Formula & Symmetry & System & Method & Remark & Result \\
\hline
rock-salt tin telluride & - & neutral Sn vacancy defect (VSn), supercell of 32 atoms & DFT (PBE) & doubtful & net spin moment of the cell 0.497 μB; largest spin moment on one atom 0.065 μB \\
FMgNZn & P-6m2 & (11-20) face, 5.3 Å thick film & HSEsol & - & calculated smallest direct gap 2.581 eV \\
lead selenide & Cmcm & Bi-for-Se substitution (BiSe), 1 out of 12 & rev-vdW-DF2 & - & lattice constant a 4.275 Å; lattice constant b 12.14 Å; lattice constant c 4.500 Å; mean distance from the doped site to its 5 nearest neighbours 3.224 Å; change in volume per atom 1.681 % \\
Mg2Sn & P-62m & (10-10) surface, 14.6 Å film & AM05 & - & work function 3.23 eV \\